DFT results

Within DFT (r2SCAN), rhombohedral Hf3In2 (space group No. 166) (P = 2 GPa) is found to have a volume per atom of 21.2 A^3/atom. Within SOGGA, Sc4AgZn2In (space group R-3m) is found to have a DOS within ~0.2 eV of E_F of 0.858 states/eV per atom. tetragonal PdNi2In (space group No. 119) was studied in SevenNet-l3i5 (machine-learned potential), where its polycrystalline shear modulus in the Voigt-Reuss-Hill approximation equals 34.16 GPa, its modulus of elasticity (Hill average) equals 94.70 GPa, its single-crystal elastic constant C11 equals 164.8 GPa, its single-crystal elastic constant C12 equals 124.5 GPa, its single-crystal elastic constant C13 equals 128.7 GPa and its single-crystal elastic constant C33 equals 155.5 GPa. monoclinic Sc2Te2ClBr (space group No. 8) was studied in HSE06+D3, where its calculated band gap E_g equals 2.46 eV. Within DFT (r2SCAN), monoclinic Ag3LaGa2O6 (space group No. 12) (-1% strain applied along the [100] axis) is found to have a volume per atom of 13.9 A^3/atom. Within HISS+SOC, tetragonal PdAu6Sn (space group No. 139) (fixed PdAu6Ga cell) is found to have a DOS within ~0.2 eV of E_F of 0.198 states/eV per atom. Within PET-OMAD-S (machine-learned potential), monoclinic Hg2Al3GaTe8 (space group No. 5) is found to have a wavenumber of the lowest-lying optical phonon at the Brillouin zone centre (negative if imaginary) of 29.38 cm^-1. tetragonal Ba4Mg3Zn (space group No. 123) was studied in rMS-RPBEl, where its DOS within ~0.2 eV of E_F equals 0.845 states/eV per atom. Within PBEsol+U, Gd3Ga5O12 garnet is found to have a net spin moment of 1.05 μB/atom. Within hybrid DFT (HSE06), Ca3AsBrCl2 (space group P4/mmm) is found to have a volume per atom of 28.3 A^3/atom. Within PBEsol+D3(BJ), orthorhombic SnH3BrClF (space group No. 62) (remark: doubtful: it includes the strain energy of another functional's geometry) is found to have a ΔH_f of -0.39 eV per atom. Within PET-OMAD-S (machine-learned potential), β-WB (space group No. 63) ((001) in-plane biaxial strain of +2.4%) is found to have a ΔE vs. the undeformed cell of 15.42 meV/atom and a mean in-plane normal stress in the tension-positive convention of 9.692 GPa.